Calculated properties

Formula  System  Method  Remark  Result
α-cristobalite SiO2(101) with 4.9 single silanols per nm²  band of the Si-O stretch of O bonded to Hf and Si (mixed with the Hf-O stretch of O bonded to Hf and Si; one mode per cell) at the reacting site before the step O-HfI3* + NH3 → O-HfI2(NH2)* + HI (earlier: HfI4 binds at O-H and loses I as HI), 1.6 nm² cell  rev-vdW-DF2  such values missed their lab check in r2SCAN+rVV10  harmonic frequency 988 1/cm
monoclinic HfO2  defect pair of barium on the hafnium site and tantalum on the hafnium site, ground-state configuration in each charge state  DD-r2SCAN  not checked against measurements  relaxation volume in charge state -1 with the Fermi level at the valence band maximum 16.8 Å³; relaxation volume for q = -1, E_F at the CBM 15.6 Å³; gradient of formation energy against tensile biaxial strain, (001) plane, charge -1, p-type limit (E_F at VBM) -341 meV/%; formation energy change per unit tensile strain under [100] uniaxial stress, q = -1, E_F at the valence band maximum -152 meV/%
(2×1)-reconstructed Si(100) surface with each dimer atom capped by a single F  etch step F2(g) → F (on a further Si) + F (on the site's neighbour Si), with the surface's P-Si and Si-Si parted (the first reaction of F2 near the Si-Si back bond of (*Si)2(*SiF)SiF; doped with P; P in place of a subsurface Si, two bonds from the site), 1.18 nm² slab model  HSE06-D3(BJ)//r2SCAN+rVV10  not checked against measurements; a state is metallic, and so sensitive to the k-mesh; for very heavy doping, and the dopant's effect is uncertain by about 0.1 eV; its electronic state is in doubt  energy change on forming the product from the separated reactants -7.03 eV